Simulation summary

rhombohedral perovskite AlLaO₃, V_La–F_O complex, in its lowest form at each charge | hybrid DFT (HSE06) (remark: rough, as the host's stress is far from linear; the supercell may bias an open shell's anisotropy; it may have changed its form; not checked against measurements) | strain-induced shift in formation energy for the lowest-energy defect orientation, uniaxial stress along [100], +1% strain, q = 0 20 meV